DFT results

| crystal | symmetry | system | method | remark | result |
|---|---|---|---|---|---|
| TaWS3Te | P1 | neutral Te-on-Ta antisite (6-fold site), 24-atom cell | DFT-LDA | - | density of states within about 0.4 eV of the Fermi level 0.395 states/eV per atom |
| Sr2MgPd4Si3 | P-4m2 | - | r2SCAN meta-GGA | - | density of states within about 0.4 eV of the Fermi level 0.490 states/eV per atom |
| Sc8C3NS3 | R-3m | S_i (q = 0), 30-atom simulation cell | DFT-LDA | - | density of states within about 0.4 eV of the Fermi level 0.261 states/eV per atom |
| BaCo2Ge2 | I4/mmm | Zn_Co, x_Zn = 10% | SCAN+rVV10 | - | density of states within about 0.4 eV of the Fermi level 0.591 states/eV per atom |
| MoP2 (molybdenum diphosphide) | Cmc21 | Pd_Mo, 1/12 substitution | r2SCAN meta-GGA | - | density of states within about 0.4 eV of the Fermi level 0.209 states/eV per atom |
| A15 Nb3Pt | Pm-3n | Zn substituting for Nb, 1 in 24 | HSE06 hybrid DFT | - | density of states within about 0.4 eV of the Fermi level 0.710 states/eV per atom |
| WMo5N6 | R32 | Zr_Mo (site 1 of 3), 1/20 substitution | r²SCAN+SOC | - | density of states within about 0.4 eV of the Fermi level 0.532 states/eV per atom |
| Ba2AuGa3Ge4 | P-4m2 | neutral Ga vacancy (4-fold site), 30-atom cell | DFT (PBEsol) | - | density of states within about 0.4 eV of the Fermi level 0.343 states/eV per atom |
| CoAl5 | I4/mcm | - | SCAN | - | density of states within about 0.4 eV of the Fermi level 0.308 states/eV per atom |
| Y7RuI12 | R-3 | Lu_Y (6-fold site), 1/14 substitution | DFT (PBEsol) | - | density of states within about 0.4 eV of the Fermi level 0.503 states/eV per atom; spin polarisation near the Fermi level -5.71 %; net spin moment of the cell 1.827 μB; largest spin moment on one atom 0.053 μB |
| D022 tantalum trialuminide | - | Pt_Al (site 2 of 2), 1/27 substitution | WC | - | density of states within about 0.4 eV of the Fermi level 0.279 states/eV per atom |
| Ag3BiSe4 | I-42m | Mg substituting for Ag (site 1 of 2), 1 in 12 | HSE06 hybrid DFT | - | density of states within about 0.4 eV of the Fermi level 0.222 states/eV per atom |
| Ti3PtSe6 | R-3 | O_i (q = 0), 30-atom simulation cell | r²SCAN-L | doubtful: the average over energy may be far from the value at the Fermi level itself, and can even change the other way | density of states within about 0.4 eV of the Fermi level 0.524 states/eV per atom |
| Co2B (dicobalt boride) | I4/mcm | Ge_Co, 1/16 substitution | DFT (PBEsol) | - | density of states within about 0.4 eV of the Fermi level 0.978 states/eV per atom; spin polarisation near the Fermi level -39.67 %; net spin moment of the cell 11.25 μB; largest spin moment on one atom 1.180 μB |
| AlB2-type tantalum diboride | - | Ce_Ta, x_Ce = 12.5% | DFT (PBEsol) | - | density of states within about 0.4 eV of the Fermi level 0.364 states/eV per atom |
| Hf3Zr2S6Te4 | Cm | - | BEEF-vdW | - | density of states within about 0.4 eV of the Fermi level 0.241 states/eV per atom |
| A15 Ti3Ir | Pm-3n | - | DFT (PBEsol) | - | density of states within about 0.4 eV of the Fermi level 1.304 states/eV per atom |
| PtSTe | P21/m | - | DFT (PBEsol) | - | density of states within about 0.4 eV of the Fermi level 0.338 states/eV per atom |
| Co3Sn7 | Im-3m | Va_Co (q = 0), 40-atom simulation cell | HSE12 | - | density of states within about 0.4 eV of the Fermi level 0.323 states/eV per atom |
| Ti2NbB4 | Immm | Ta_Nb, 1/5 substitution | MS-PBEl | - | density of states within about 0.4 eV of the Fermi level 0.290 states/eV per atom |
| Ni7Al | Fm-3m | - | r²SCAN+rVV10 | - | density of states within about 0.4 eV of the Fermi level 0.968 states/eV per atom; spin polarisation near the Fermi level -61.59 %; largest spin moment on one atom 0.833 μB |
| Sc4AuGa3 | P4/mmm | Sc_Ga (q = 0) (site 1 of 2), 32-atom simulation cell | DFT (PBEsol) | - | density of states within about 0.4 eV of the Fermi level 0.805 states/eV per atom |
| Mg14NbGa | P-6m2 | Va_Mg (q = 0) (next to 12 Mg), 32-atom simulation cell | AM05 | doubtful: the average over energy may be far from the value at the Fermi level itself, and can even change the other way | density of states within about 0.4 eV of the Fermi level 0.471 states/eV per atom |
| Hf3VC2As2 | P3m1 | - | r2SCAN meta-GGA | - | density of states within about 0.4 eV of the Fermi level 0.433 states/eV per atom |